GaO<sub>3</sub>Sc in R3c; r2SCAN meta-GGA; energy of mixing from Sc2O3 and Ga2O3 in the R-3c structure 29.32 meV/atom